rhombohedral ZnPt2Te2 (#166) by r2SCAN+D4 → formation energy -0.19 eV/atom
orthorhombic As2S (#63) by r2SCAN+rVV10 → formation energy -0.03 eV/atom
orthorhombic BePt2O5 (#63) by HSE06 → formation energy -0.95 eV/atom
ZrCl2 (P63/mmc) by optB86b-vdW → formation energy -1.92 eV/atom; vs observed: ZrCl2 (phase not stated): formation enthalpy -502 kJ/mol, or -1.734 eV/atom (298.15 K)
tetragonal Rb3Cu5Se5 (#129) by r2SCAN+rVV10 → formation energy -0.65 eV/atom
Zn3TeS2 (Cmc21) by r2SCAN+rVV10 → formation energy -0.79 eV/atom
trigonal InSnGeTe3 (#156) by r2SCAN → formation energy -0.20 eV/atom
Ta9IrSb2 (P-4m2) by r2SCAN+rVV10 → formation energy -0.27 eV/atom
Ti3O3N2 (Cmcm) by HSE06 → formation energy -2.50 eV/atom
CuAlO2 (I-4m2) by r2SCAN → formation energy -2.13 eV/atom
AcAlS3 (Pnma) by r2SCAN → formation energy -1.89 eV/atom
Bi2AlTe3 (P-3m1) by r2SCAN+D4 → formation energy -0.27 eV/atom
LiAg2SbO4 (P2/m) by HSE06 → formation energy -1.06 eV/atom
orthorhombic ScAlO3 (#60) by PBEsol → formation energy -3.30 eV/atom
monoclinic Ca3V2O8 (#12) by HSE06 → formation energy -2.91 eV/atom; vs observed: Ca3V2O8 (R3c): formation enthalpy -3782.5 kJ/mol (298 K)
monoclinic Na2TaNbO4 (#6) by r2SCAN → formation energy -2.31 eV/atom
rhombohedral Ba11Zr5Sb6O33 (#160) by r2SCAN → formation energy -2.83 eV/atom
K2NiF4-type Ba2RuO4 by r2SCAN → formation energy -2.30 eV/atom
orthorhombic AuPo2Te3 (#63) by LDA → formation energy 0.00 eV/atom
tetragonal HfSiTe (#129) by r2SCAN → formation energy -0.79 eV/atom
rhombohedral B2OS2 (#166) by rev-vdW-DF2 → formation energy -1.11 eV/atom
orthorhombic TlOCN (#46) by r2SCAN → formation energy -0.53 eV/atom
monoclinic LiGaSiAs2Te (#9) by r2SCAN+rVV10 → formation energy -0.42 eV/atom
rhombohedral Li2MgGa (#166) by r2SCAN → formation energy -0.23 eV/atom
orthorhombic Cd2ZnSe2S (#36) by HSEsol → formation energy -0.79 eV/atom
triclinic K2BaPdV2O8 (#2) by r2SCAN+rVV10 → formation energy -2.46 eV/atom
cubic Mn2SiO4 (#227) by r2SCAN+U → formation energy -2.46 eV/atom; vs observed: Mn2SiO4 (olivine, Pnma): formation enthalpy -1732.7 kJ/mol, or -2.5655 eV/atom (298.15 K)
monoclinic CaP2N4 (#4) by r2SCAN → formation energy -1.04 eV/atom
NaNbTe2 (P63/mmc) by r2SCAN+rVV10 → formation energy -0.75 eV/atom
cubic Mg6AsP3 (#206) by r2SCAN → formation energy -0.81 eV/atom
orthorhombic Al3Si2 (#51) by PBEsol → formation energy 0.08 eV/atom
orthorhombic K2LiVO4 (#19) by PBEsol → formation energy -2.28 eV/atom